Calculated properties

With r²SCAN, we obtain for the recoil ejection of S from the surface of initially clean Cu(110) with 11.2 S atoms added per nm² (kick along the outward normal to the S atom, which has 4 S-Cu bonds to the surface and is outermost, 0.72 nm² cell at 0 K) a mean S–Cu anchoring bond length, pre-kick of 2.23 Å, a pre-kick Bader charge of the kicked S of -0.64 e and an avg. Bader charge (bonded Cu neighbors, pre-kick) of 0.45 e.